DFT results

Q: What does transition-state theory on RPBE with PBEsol's prefactor give for an isolated Mo adatom on Cu(100) whose top layer contains Co at a fraction of 1/4 (remark: not checked against measurements; functionals disagree on its spin; the added element's arrangement is assumed; the prefactor is assumed, and may be tenfold off)?
A: The rate per path of the adatom exchange mechanism with a surface-layer atom at 25 °C is 190000 s⁻¹, the rate per path of the adatom exchange mechanism with a surface-layer atom at 100 °C is 6.3e+06 s⁻¹, the rate per path of the adatom exchange mechanism with a surface-layer atom at 250 °C is 3.3e+08 s⁻¹ and the rate per path of the adatom exchange mechanism with a surface-layer atom at 400 °C is 3e+09 s⁻¹.